Calculated properties

formula & space group & functional & theoretical direct band gap [eV] & theoretical SOC-corrected band gap [eV] \\
\hline
MgGa2GeN4 & I-42m & DFT-HSE06 & 3.40 & 3.40 \\